Compound; Symmetry; Functional; Volume per atom [A^3/atom]
FeTeSe; Pmn21; r2SCAN+rVV10; 18.6